r2SCAN+rVV10 predicts that a full inhibitor layer of (dimethylamino)trimethylsilane (bound by SiMe3(NMe2) + H* → SiC3H9* + C2H7N) on amorphous SiO<sub>2</sub> surface with an OH density of 4.1 nm⁻² (1.45 nm² surface unit cell, packing density 2.8 molecules/nm²) (remark: this method missed its lab check on layers' densities and losses; one patch of a glass that a learned potential made; the slab has a lower form) has a mean ΔE<sub>rxn</sub> per molecule of -0.89 eV and an energy change on re-adsorption of the most loosely bound inhibitor molecule of -0.66 eV.